Calculated properties

adlayer of TaCp on N-terminated ε-TaN(10-11), in-plane cell area 1.12 nm²
functional: RPBE//rev-vdW-DF2
remark: not checked against measurements; a forced packing, past saturation
adlayer formation energy per adsorbate at 5.4/nm², with bulk Ta, gaseous CH4 and gaseous H2 as reference states: 7.17 eV

CH3C adlayer on Si-terminated CoSi2(111), in-plane cell area 1.12 nm²
functional: r²SCAN+rVV10//rev-vdW-DF2
remark: not checked against measurements
E_form per adsorbate (mean, 0.9 nm⁻², reference states CH4(g), H2(g)): 2.53 eV

nitrogen adatom layer on the aluminum-terminated NiAl(100) surface, in-plane cell area 1.0 nm²
functional: rev-vdW-DF2
remark: not checked against measurements; lies above a mixture of thinner and denser layers in rev-vdW-DF2
mean reaction energy per adsorbate for forming the adlayer from N2(g), at 6.0 nm⁻²: -1.46 eV
mean reaction energy per adsorbate for forming the adlayer from N2(g), at 8.0 nm⁻²: -1.48 eV
mean reaction energy per adsorbate for forming the adlayer from N2(g), at 10.0 nm⁻²: -1.43 eV

W adatom overlayer on Si-terminated WSi2(112) (tetragonal phase), in-plane cell area 1.24 nm²
functional: rev-vdW-DF2
remark: not checked against measurements; the surface itself rearranges; at best metastable in rev-vdW-DF2; lies above a mixture of thinner and denser layers in rev-vdW-DF2; may be far too high, as forms that rebuild the surface were set aside
mean formation energy per adsorbate under W-rich conditions (μ_W of the bulk solid) at 8.0 nm⁻²: 1.02 eV
mean formation energy per adsorbate under W-rich conditions (μ_W of the bulk solid) at 12.9 nm⁻²: 1.02 eV
mean formation energy per adsorbate under W-rich conditions (μ_W of the bulk solid) at 14.5 nm⁻²: 1.00 eV

β-Mo2N(001) slab with a layer of Cl adatoms on its Mo/N-terminated surface, in-plane cell area 1.08 nm²
functional: rev-vdW-DF2
remark: not checked against measurements
mean reaction energy per adsorbate for forming the adlayer from Cl2(g), at 10.2 nm⁻²: -2.20 eV
mean reaction energy per adsorbate for forming the adlayer from Cl2(g), at 11.1 nm⁻²: -2.09 eV

(CH3)3CN adlayer on Al-terminated Al3Ta(110), in-plane cell area 1.86 nm²
functional: RPBE//rev-vdW-DF2
remark: not checked against measurements
average formation energy per adsorbate at a coverage of 0.5 nm⁻², relative to gas-phase CH4, NH3 and H2: 3.33 eV
average formation energy per adsorbate at a coverage of 1.1 nm⁻², relative to gas-phase CH4, NH3 and H2: 3.34 eV
average formation energy per adsorbate at a coverage of 1.6 nm⁻², relative to gas-phase CH4, NH3 and H2: 3.44 eV
average formation energy per adsorbate at a coverage of 2.2 nm⁻², relative to gas-phase CH4, NH3 and H2: 3.52 eV
average formation energy per adsorbate at a coverage of 2.7 nm⁻², relative to gas-phase CH4, NH3 and H2: 3.64 eV
average formation energy per adsorbate at a coverage of 3.2 nm⁻², relative to gas-phase CH4, NH3 and H2: 3.85 eV

OH adlayer on Si-terminated Mo3Si(110), in-plane cell area 1.35 nm²
functional: r²SCAN+rVV10//rev-vdW-DF2
remark: not checked against measurements; lies above a mixture of thinner and denser layers in rev-vdW-DF2
E_form per adsorbate (mean, 3.0 nm⁻², reference states H2O(g), H2(g)): -0.89 eV
E_form per adsorbate (mean, 5.9 nm⁻², reference states H2O(g), H2(g)): -0.90 eV

cobalt (0001) surface with adsorbed BH, in-plane cell area 0.85 nm²
functional: RPBE//rev-vdW-DF2
remark: not checked against measurements; lies above a mixture of thinner and denser layers in rev-vdW-DF2
E_form per adsorbate (mean, 9.4 nm⁻², reference states BH3(g), H2(g)): -1.07 eV
E_form per adsorbate (mean, 16.5 nm⁻², reference states BH3(g), H2(g)): -0.98 eV